DFT results

We ran HSE on LiVSe₂ (R3m) (under biaxial strain of -0.75% in the (0001) plane) and found that its calculated smallest valence-to-conduction band gap at the same k-point is 0.953 eV, its strain-induced change in total energy is 1.116 meV atom⁻¹ and its mean biaxial stress (tension positive) is -1.453 GPa.
We ran GGA-PBEsol on Au₂HgSnSSe₃ (Cm) and found that its mass density is 7.859 g/cm³, its cell length a is 8.458 Å, its b is 8.433 Å, its unit cell dimension c is 7.171 Å, its ∠(a, c) of the conventional cell is 125.8 degrees and its ⟨dNN⟩ (Au site, 4-fold coordination) is 2.584 Å.
We ran PBEsol+DMFT on Pd₃Se (Cmcm) and found that its highest long-lived on-site d-electron moment in the paramagnetic (PM) phase is 0.025 Bohr magnetons, its max. instantaneous d moment is 0.711 Bohr magnetons and its quasiparticle mass renormalisation is 1.079.
When BaTa₇O₉ (P4/mmm) is calculated with HSEsol, the K0 is 253 GPa.
When Ti₂MoCoIr₂Si₃ (Amm2) is calculated with r2SCAN-L (remark: doubtful: it includes the strain energy of another functional's geometry), the formation energy is -0.71 eV per atom.
We ran WC on Rh₇Tl (Fm-3m) and found that its volume is 14.6 Å³/atom.
We ran PBEsol+DMFT on IrCo₁₂Ga₃ (P4/mmm) and found that its calculated electronic band gap is 0.00 eV.
When BaNiO₂ (P3₁21) is calculated with HSE, the net spin moment is 0.50 Bohr magnetons per atom.